DFT results

DFT (r2SCAN) gives NiPY in #194 a density of 5.87 g/cm³, an energy above competing phases of -54 meV/atom, a cohesive energy of 5.39 eV/atom and a states at Fermi level of 0.47 per eV per atom.
r2SCAN+rVV10 gives hexagonal dinickel phosphide a density of 7.61 g/cm³, a cohesive energy of 4.96 eV/atom and a states at Fermi level of 0.632 per eV per atom. When it is measured, the density is 7.33 g/cm³ (300 K).
DFT (r2SCAN) predicts that As₇Ga₈Sb in #216 has a volume of 23.4 Å³/atom.
DFT (r2SCAN) predicts that a (110)-oriented surface of FeGa₄Tc₃ in #123 has a work function of 4.73 eV.
DFT (r2SCAN) gives Al₄CdP₄Se in #160 an electronic permittivity by r2SCAN of 7.21.
r2SCAN+rVV10 predicts that CaCuIn₃ in #51 has a density of 6.68 g/cm³, an energy above competing phases of 20 meV/atom, a cohesive energy of 3.22 eV/atom and a states at Fermi level of 0.29 per eV per atom.
r2SCAN+rVV10 gives Tl2SiSe3 in P-1 a density of 6.53 g/cm³, an energy above competing phases of -7 meV/atom and a cohesive energy of 3.49 eV/atom. Experimentally, Tl2SiSe3 (P-1) has a density of 6.49 g/cm³ (triclinic, X-ray density).
DFT (r2SCAN) predicts that Co₂FeSn₃ in #65 has a bulk modulus of 118 GPa.
DFT (r2SCAN) gives the (132) surface of AgCuAl2S4 in I-4 a surface energy of 0.68 J/m2.
DFT (r2SCAN) gives AsNdORu in #129 (remark: 4f moments left out) a net moment of 0.00 μB/atom.
DFT (r2SCAN) gives Ca₂Ge₂Ni₃ in #51 a density of 5.35 g/cm³, an energy above competing phases of -5 meV/atom, a cohesive energy of 4.21 eV/atom and a states at Fermi level of 0.56 per eV per atom.
r2SCAN+rVV10 gives LaNiSn₂ in #63 a volume of 23.2 Å³/atom.
DFT (PBEsol) gives naldrettite (Pd₂Sb) a shear modulus of 46 GPa and a Young's modulus of 125 GPa.
DFT (r2SCAN) predicts that B₃Co₁₀Sn in #225 has an energy of formation of -0.04 eV/atom.
r2SCAN+rVV10 gives potassium metavanadate (KVO₃) in #57 a density of 3.02 g/cm³, an energy above competing phases of -21 meV/atom and a cohesive energy of 5.45 eV/atom. In the lab, KVO3 (Pbcm) shows a density of 2.848 g/cm³ (orthorhombic, calculated from measured cell, X-ray density).
DFT (r2SCAN) gives La3Rh7Pd2 in R-3m an energy of formation of -0.60 eV/atom.